Computed values

With HSE06 on r2SCAN geometries, we obtain for an O atom (bonded to 2 Ga and 1 Zn; 3.13 Å from the defect) at interstitial H (charge +1; as a hydroxyl; nearest metals Zn at 2.3 Å, Zn at 2.4 Å, In at 2.5 Å, Ga at 2.7 Å and Ga at 3.4 Å) in low-density a-InGaZnO4 model with ρ = 5.53 g·cm⁻³ (remark: such values missed their lab check; a learned potential made the glass) a quadrupole coupling C_Q of ¹⁷O of 5.69 MHz. With r2SCAN with semicore states, we obtain for an O atom (bonded to 2 In and 2 Zn at 2.07 to 2.29 Å) in amorphous indium-zinc oxide (1:3 In:Zn) (defect-free quenched configuration #3) (remark: such values missed their lab check; a learned potential made the glass) a quadrupole coupling C_Q of ¹⁷O of -2.35 MHz. Calculations on an O atom (bonded to 3 In and 1 Zn; 3.27 Å from the defect) at an O vacancy holding one H (charge +1; as H on metal; the missing O was bonded to 3 In; nearest metals In at 2.1 Å, In at 2.3 Å, In at 2.4 Å, In at 2.9 Å and Zn at 3.2 Å) in amorphous multicomponent oxide with In, Ga and Zn cations in a mole ratio of 10:1:1 with HSE06 on r2SCAN geometries (remark: such values missed their lab check; a learned potential made the glass) yield a quadrupole coupling C_Q of ¹⁷O of -3.03 MHz. With HSE06 on r2SCAN geometries, we obtain for an O atom (bonded to 2 In and 1 Ga; 3.94 Å from the defect) at interstitial H (charge +1; as a hydroxyl; nearest metals Ga at 2.3 Å, Ga at 2.4 Å, Ga at 2.5 Å, In at 3.1 Å and In at 3.2 Å) in amorphous indium-gallium oxide (1:5 In:Ga) (remark: such values missed their lab check; a learned potential made the glass) a quadrupole coupling C_Q of ¹⁷O of 5.45 MHz. With HSE06 on r2SCAN geometries, we obtain for an O atom (bonded to 2 In and 1 Ga at 1.85 to 2.14 Å) in amorphous In-Ga-Zn oxide (In:Ga:Zn = 2:1:3) (defect-free, quenched sample 2) (remark: such values missed their lab check; a learned potential made the glass) a quadrupole coupling C_Q of ¹⁷O of 4.71 MHz. With LAK on r2SCAN geometries, we obtain for an O atom (bonded to 2 In and 2 Ga at 1.97 to 2.28 Å) in amorphous indium-gallium oxide (1:2 In:Ga) (defect-free quenched configuration #1) (remark: such values missed their lab check; a learned potential made the glass) a quadrupole coupling C_Q of ¹⁷O of 1.43 MHz. Calculations on an O atom (bonded to 1 In, 1 Ga and 2 Zn; 2.64 Å from the defect) at an O vacancy (charge +2; the missing O was bonded to 3 In and 1 Ga; nearest metals In at 2.2 Å, Ga at 2.2 Å, In at 2.4 Å, In at 2.7 Å and Zn at 3.0 Å) in amorphous multicomponent oxide with In, Ga and Zn cations in a mole ratio of 4:1:1 with DFT-r2SCAN (remark: such values missed their lab check; a learned potential made the glass; includes a lasting rearrangement of the glass) yield a quadrupole coupling C_Q of ¹⁷O of 3.73 MHz and a field-gradient asymmetry η of 0.43. Calculations on an O atom (bonded to 3 In; 3.16 Å from the defect) at an O vacancy holding one H (charge +1; as H on metal; the missing O was bonded to 2 In and 1 Ga; nearest metals Ga at 1.6 Å, In at 2.2 Å, In at 2.6 Å, In at 3.2 Å and In at 3.6 Å) in amorphous multicomponent oxide with In, Ga and Zn cations in a mole ratio of 3:1:1 with DFT-r2SCAN (remark: such values missed their lab check; a learned potential made the glass) yield a quadrupole coupling C_Q of ¹⁷O of 3.99 MHz and a field-gradient asymmetry η of 0.72. With HSE06 on r2SCAN geometries, we obtain for an O atom (bonded to 2 In, 1 Ga and 1 Zn; 3.26 Å from the defect) at an O vacancy holding one H (charge +1; as H on metal; the missing O was bonded to 4 In; nearest metals In at 2.1 Å, In at 2.3 Å, In at 2.3 Å, In at 2.5 Å and Ga at 3.5 Å) in amorphous multicomponent oxide with In, Ga and Zn cations in a mole ratio of 3:1:2 (remark: such values missed their lab check; a learned potential made the glass) a quadrupole coupling C_Q of ¹⁷O of 3.07 MHz. With DFT-r2SCAN, we obtain for an O atom (bonded to 2 In and 1 Ga; 3.56 Å from the defect) at interstitial H (charge +1; as a hydroxyl; nearest metals In at 2.6 Å, Ga at 2.6 Å, In at 2.8 Å, In at 3.1 Å and In at 3.1 Å) in amorphous In-Ga-Zn oxide (In:Ga:Zn = 3:2:1) (remark: such values missed their lab check; a learned potential made the glass; includes a lasting rearrangement of the glass) a quadrupole coupling C_Q of ¹⁷O of 5.21 MHz and a field-gradient asymmetry η of 0.26. Calculations on an O atom (bonded to 3 In and 1 Ga; 3.30 Å from the defect) at an O vacancy holding one H (charge +1; as H on metal; the missing O was bonded to 1 In and 2 Ga; nearest metals Ga at 1.8 Å, Ga at 2.2 Å, In at 2.5 Å, Ga at 2.8 Å and In at 3.6 Å) in amorphous indium-gallium oxide (1:1 In:Ga) with LAK on r2SCAN geometries (remark: such values missed their lab check; a learned potential made the glass) yield a quadrupole coupling C_Q of ¹⁷O of 3.03 MHz. Calculations on an O atom (bonded to 2 Ga and 2 Zn; to 1 Ga and 2 Zn without the defect; 3.69 Å from the defect) at an O vacancy (charge +2; the missing O was bonded to 1 Ga and 2 Zn; nearest metals Ga at 1.8 Å, Zn at 2.1 Å, Zn at 2.2 Å, Ga at 3.2 Å and Zn at 3.5 Å) in amorphous gallium-zinc oxide (1:1 Ga:Zn) with HSE06 on r2SCAN geometries (remark: such values missed their lab check; a learned potential made the glass) yield a quadrupole coupling C_Q of ¹⁷O of -4.03 MHz. With LAK on r2SCAN geometries, we obtain for an O atom (bonded to 1 In and 3 Zn; 3.89 Å from the defect) at an O vacancy (charge +2; the missing O was bonded to 1 In, 1 Ga and 1 Zn; nearest metals In at 2.3 Å, Zn at 2.5 Å, Ga at 2.7 Å, In at 3.4 Å and In at 3.5 Å) in amorphous multicomponent oxide with In, Ga and Zn cations in a mole ratio of 1:1:4 (remark: such values missed their lab check; a learned potential made the glass) a quadrupole coupling C_Q of ¹⁷O of -2.51 MHz. Calculations on an O atom (bonded to 4 Zn; 3.06 Å from the defect) at interstitial H (charge +1; as a hydroxyl; nearest metals Zn at 2.4 Å, Zn at 2.6 Å, Zn at 2.6 Å, Zn at 2.6 Å and Zn at 2.7 Å) in amorphous gallium-zinc oxide (1:5 Ga:Zn) with HSE06 on r2SCAN geometries (remark: such values missed their lab check; a learned potential made the glass) yield a quadrupole coupling C_Q of ¹⁷O of -1.27 MHz. Calculations on an O atom (bonded to 4 Zn at 1.93 to 2.00 Å) (the higher in coupling of 2 such) in amorphous indium-zinc oxide (1:5 In:Zn) (defect-free quenched configuration #1) with DFT-r2SCAN (remark: such values missed their lab check; a learned potential made the glass; the sign means little, as η is near 1) yield a quadrupole coupling C_Q of ¹⁷O of 1.62 MHz and a field-gradient asymmetry η of 0.94. With LAK on r2SCAN geometries, we obtain for an O atom (bonded to 3 In and 1 Zn; 3.70 Å from the defect) at interstitial H (charge +1; as a hydroxyl; nearest metals In at 2.5 Å, In at 2.5 Å, In at 3.0 Å, In at 3.0 Å and In at 3.0 Å) in amorphous multicomponent oxide with In, Ga and Zn cations in a mole ratio of 5:1:3 (remark: such values missed their lab check; a learned potential made the glass) a quadrupole coupling C_Q of ¹⁷O of -1.15 MHz. Calculations on an O atom (bonded to 3 In at 2.06 to 2.11 Å) (the lower in coupling of 2 such) in amorphous In-Ga oxide (In:Ga = 3:1) (defect-free, quenched sample 2) with HSE06 on r2SCAN geometries (remark: such values missed their lab check; a learned potential made the glass) yield a quadrupole coupling C_Q of ¹⁷O of 5.41 MHz. With DFT-r2SCAN, we obtain for an O atom (bonded to 3 Ga; 1.58 Å from the defect) at interstitial H (charge -1; as a hydroxyl; nearest metals Ga at 2.6 Å, Ga at 2.6 Å, Ga at 2.8 Å, Ga at 2.8 Å and Ga at 2.9 Å) in Ga2O3 with an amorphous structure (remark: such values missed their lab check; a learned potential made the glass; metals trap two of the electrons, and in HSE06 such forms are almost never as stable as charge +1) a quadrupole coupling C_Q of ¹⁷O of 3.41 MHz and a field-gradient asymmetry η of 0.83. Calculations on an O atom (bonded to 3 In and 1 Ga; 2.85 Å from the defect) at an O vacancy (charge 0; the missing O was bonded to 2 In, 1 Ga and 1 Zn; nearest metals Zn at 1.5 Å, In at 1.9 Å, Ga at 2.5 Å, In at 2.6 Å and Zn at 3.1 Å) in amorphous In-Ga-Zn oxide (In:Ga:Zn = 2:1:2) with LAK on r2SCAN geometries (remark: such values missed their lab check; a learned potential made the glass) yield a quadrupole coupling C_Q of ¹⁷O of -1.57 MHz. Calculations on an O atom (bonded to 1 In and 3 Zn; 2.87 Å from the defect) at an O vacancy (charge 0; the missing O was bonded to 1 In and 2 Zn; nearest metals Zn at 1.6 Å, Zn at 1.7 Å, In at 1.9 Å, Zn at 3.0 Å and Zn at 3.0 Å) in amorphous multicomponent oxide with In, Ga and Zn cations in a mole ratio of 1:3:6 with HSE06 on r2SCAN geometries (remark: such values missed their lab check; a learned potential made the glass) yield a quadrupole coupling C_Q of ¹⁷O of -3.08 MHz. With LAK on r2SCAN geometries, we obtain for an O atom (neighbours Ga at 1.90 Å (which has 4 O), Ga at 2.04 Å (5 O), Zn at 2.05 Å (4 O); 2.38 Å from the defect) at an O vacancy (charge +2; the missing O was bonded to 2 In, 1 Ga and 1 Zn; nearest metals In at 2.1 Å, Ga at 2.2 Å, Zn at 2.5 Å, Zn at 3.6 Å and In at 3.6 Å) in amorphous In-Ga-Zn oxide (In:Ga:Zn = 1:3:2) (remark: such values missed their lab check; a learned potential made the glass) a quadrupole coupling C_Q of ¹⁷O of -3.70 MHz and a field-gradient asymmetry η of 0.57. With LAK on r2SCAN geometries, we obtain for an O atom (bonded to 3 In; 3.87 Å from the defect) at interstitial H (charge +1; as a hydroxyl; nearest metals In at 2.9 Å, In at 2.9 Å, In at 2.9 Å, In at 3.1 Å and In at 3.1 Å) in amorphous In2O3 (remark: such values missed their lab check; a learned potential made the glass; the sign means little, as η is near 1) a quadrupole coupling C_Q of ¹⁷O of 4.38 MHz. Calculations on an O atom (bonded to 1 Ga and 2 Zn at 1.83 to 1.99 Å) in amorphous multicomponent oxide with In, Ga and Zn cations in a mole ratio of 4:2:3 (defect-free quenched configuration #2) with r2SCAN with semicore states (remark: such values missed their lab check; a learned potential made the glass) yield a quadrupole coupling C_Q of ¹⁷O of 4.68 MHz. Calculations on an O atom (bonded to 2 In and 1 Zn; 2.36 Å from the defect) at an O vacancy (charge 0; the missing O was bonded to 3 In; nearest metals In at 1.3 Å, In at 2.2 Å, In at 3.0 Å, Zn at 3.3 Å and In at 3.3 Å) in amorphous multicomponent oxide with In, Ga and Zn cations in a mole ratio of 5:1:6 with LAK on r2SCAN geometries (remark: such values missed their lab check; a learned potential made the glass; includes a lasting rearrangement of the glass) yield a quadrupole coupling C_Q of ¹⁷O of 4.51 MHz. With LAK on r2SCAN geometries, we obtain for an O atom (bonded to 1 Ga and 2 Zn at 1.86 to 1.97 Å) in amorphous In-Ga-Zn oxide (In:Ga:Zn = 2:2:1) (defect-free, quenched sample 5) (remark: such values missed their lab check; a learned potential made the glass) a quadrupole coupling C_Q of ¹⁷O of 2.67 MHz. With LAK on r2SCAN geometries, we obtain for an O atom (bonded to 2 In and 1 Zn; 3.21 Å from the defect) at an O vacancy (charge 0; the missing O was bonded to 1 In and 3 Zn; nearest metals Zn at 1.4 Å, Zn at 1.8 Å, Zn at 1.9 Å, In at 2.3 Å and Zn at 3.0 Å) in amorphous indium-zinc oxide (1:1 In:Zn) (remark: such values missed their lab check; a learned potential made the glass) a quadrupole coupling C_Q of ¹⁷O of 4.40 MHz. With LAK on r2SCAN geometries, we obtain for an O atom (bonded to 1 Ga and 2 Zn; 1.91 Å from the defect) at interstitial H (charge -1; as a hydroxyl; nearest metals Zn at 2.3 Å, In at 2.5 Å, In at 2.8 Å, Zn at 2.8 Å and Ga at 3.1 Å) in amorphous multicomponent oxide with In, Ga and Zn cations in a mole ratio of 1:1:2 (remark: such values missed their lab check; a learned potential made the glass; it may ionize in a larger cell; metals trap two of the electrons, and in HSE06 such forms are almost never as stable as charge +1; includes a lasting rearrangement of the glass) a quadrupole coupling C_Q of ¹⁷O of 3.25 MHz. Calculations on an O atom (bonded to 1 In and 2 Ga; 2.46 Å from the defect) at interstitial H (charge -1; as H on metal; nearest metals Ga at 1.8 Å, In at 1.8 Å, In at 2.9 Å, Ga at 3.0 Å and Ga at 3.3 Å) in amorphous indium-gallium oxide (2:1 In:Ga) with DFT-r2SCAN (remark: such values missed their lab check; a learned potential made the glass; usually not the lowest form at this charge) yield a quadrupole coupling C_Q of ¹⁷O of 2.50 MHz and a field-gradient asymmetry η of 0.58. With HSE06 on r2SCAN geometries, we obtain for an O atom (bonded to 1 Ga and 2 Zn; 2.35 Å from the defect) at an O vacancy (charge 0; the missing O was bonded to 1 In and 2 Ga; nearest metals Ga at 1.4 Å, In at 1.7 Å, Ga at 2.9 Å, Zn at 3.3 Å and Ga at 3.4 Å) in amorphous multicomponent oxide with In, Ga and Zn cations in a mole ratio of 1:2:1 (remark: such values missed their lab check; a learned potential made the glass) a quadrupole coupling C_Q of ¹⁷O of -3.39 MHz. With DFT-r2SCAN, we obtain for an O atom (bonded to 4 In; 2.99 Å from the defect) at interstitial H (charge -1; as H on metal; nearest metals In at 1.8 Å, In at 1.9 Å, Ga at 2.8 Å, In at 3.4 Å and Ga at 3.5 Å) in amorphous multicomponent oxide with In, Ga and Zn cations in a mole ratio of 2:1:1 (remark: such values missed their lab check; a learned potential made the glass; usually not the lowest form at this charge; the sign means little, as η is near 1) a quadrupole coupling C_Q of ¹⁷O of 2.02 MHz and a field-gradient asymmetry η of 0.92.